DFT results

Within PBEsol ΔSCF on r2SCAN+rVV10 geometries, a surface N atom (bonded to 2 H and Si, and to Hf of the adsorbate; donating an H bond to N; level with the adsorbate-free surface's top heavy atom) beside the adsorbed product of the step N-H* + HfCl4 → N-HfCl3* + HCl on NH2/NH-terminated β-Si3N4(10-10) with 4.5 NH2 nm⁻² and 4.5 NH nm⁻² (coverage 0.76 × 10¹⁴ cm⁻²) (remark: its lab check passed, but had no case like this; the product may have lower forms) is found to have a core-level N 1s binding energy (from the vacuum level of the adsorbate-free surface, calibrated to one measured line) of 403.07 eV and a core-level N 1s binding-energy shift (relative to the substrate's own line) of 1.60 eV.
Within r2SCAN ΔSCF on r2SCAN+rVV10 geometries, an N atom (bonded to 2 H, and to Si of the surface) of intact adsorbed NH2 on pristine (010) facet of Pnma NiSi (smallest lattice constant b) (coverage 0.89 × 10¹⁴ cm⁻²) (remark: its lab check passed, but had no case like this; the thin slab distorts; the surface is metastable, as it has a lower form) is found to have a core-level N 1s binding energy (from the Fermi level, calibrated to one measured line) of 397.89 eV.
Within HSE06 ΔSCF, an added N atom (bonded to 2 Al at 1.86 to 1.91 Å, 1 Ga at 1.95 Å and 1 Zn at 1.99 Å; 1.3 Å into the amorphous Al2O3 from the interface) at an O vacancy with 2 N in place of 2 O beside it (charge +2; 1.2 Å into the amorphous Al2O3 from the interface) in a stack of Al2O3 on InGaZn4O7 (both amorphous) (remark: atoms' shifts narrowly missed their lab check; one small model of the interface; includes a wider rearrangement of the stack) is found to have a core-level N 1s binding energy (from the valence band maximum of amorphous InGaZn4O7, calibrated to one measured line) of 394.83 eV.
Within r2SCAN ΔSCF on r2SCAN+rVV10 geometries, an N atom (bonded to 2 C and Ta, and to Si of the surface; N-C 1.49 to 1.50 Å, N-Ta 2.18 Å, N-surface Si 2.00 Å) of intact adsorbed Ta(NMe2)5 on clean (100) surface of silicon with p(2×2) ordering of buckled dimers (coverage 0.85 × 10¹⁴ cm⁻²) (remark: its lab check passed, but had no case like this; partly dissociated, with a bond stretched by over 18%; at best metastable, as a reacted form is lower) is found to have a core-level N 1s binding energy (from the vacuum level of the adsorbate-free surface, calibrated to one measured line) of 405.48 eV.
Within PBEsol ΔSCF on r2SCAN+rVV10 geometries, an N atom (bonded to 3 C, and to Al of the surface) of intact adsorbed NMe3 on bare α-Al2O3(0001) (coverage 0.73 per nm²) is found to have a core-level N 1s binding energy (from the vacuum level of the adsorbate-free surface, calibrated to one measured line) of 406.16 eV.
Within PBEsol ΔSCF on r2SCAN+rVV10 geometries, a surface N atom (bonded to 3 Al, and to Si of the adsorbate; 0.2 Å above the adsorbate-free surface's top heavy atom) beside reacted SiMe2(NMe2)2 (split into C4H12NSi (on Al and N) and C2H6N (on Al)) on clean AlN(10-10) (coverage 1.08 × 10¹⁴ cm⁻²) (remark: its lab check passed, but had no case like this; other products may be lower) is found to have a core-level N 1s binding energy (from the vacuum level of the adsorbate-free surface, calibrated to one measured line) of 402.19 eV and a core-level N 1s binding-energy shift (relative to the substrate's own line) of 0.84 eV.
An N atom (bonded to 3 C, and to Ir of the surface) of intact adsorbed NMe3 on Ir(111), with a quarter layer of O in fcc hollows (2×2) (coverage 0.98 per nm²) was studied in RPBE ΔSCF on r2SCAN+rVV10 geometries (remark: its lab check passed, but had no case like this), where its core-level N 1s binding energy (from the Fermi level, calibrated to one measured line) equals 399.85 eV.
Within r2SCAN ΔSCF on r2SCAN+rVV10 geometries, an N atom (bonded to 2 C and Zr, and to Hf of the surface) of intact adsorbed ZrCp(NMe2)3 on surface-hydroxylated m-HfO2(-111) (2.3 OH_t and 2.3 OH_br per nm²) (coverage 0.76 × 10¹⁴ cm⁻²) (remark: its lab check passed, but had no case like this) is found to have a core-level N 1s binding energy (from the vacuum level of the adsorbate-free surface, calibrated to one measured line) of 403.09 eV.